Calculated properties

fluorinated monoclinic HfO2(-111), with 18.3 F per nm², reaction Hf* + 4 F* + 3 CF3COOH(g) → Hf vacancy + HfF(CF3COO)3(g) + 3 HF(g) at a top Hf atom (originally bonded to 6 F; already out on the surface, 6.3 Å from its lattice site), in a rebuilt form of the surface, 1.31 nm² cell by r2SCAN+rVV10 (remark: this method missed its lab check on which materials etch; the surface has many rebuilt forms, and lower ones may exist; the surface is metastable, as it has a lower form) -> ΔE_overall per atom removed 3.04 eV